DFT results

a free-standing (100) film of 6 cation layers cut from polar orthorhombic (Pca21) HfO2 (polar axis c, 1×2 cell, bare, doped with 1 La for Hf and 1 interstitial H per 51 Å² cell, dopants in the second cation layer) was studied in r2SCAN on r2SCAN+rVV10 geometries (remark: the same calculation in r2SCAN+rVV10 missed its lab check; includes a lasting rearrangement of the host; includes a move of the H to the surface; the doped film is only metastable with the dopants in the middle), where its segregation energy from the film's middle (negative if favorable) equals -0.363 eV per La.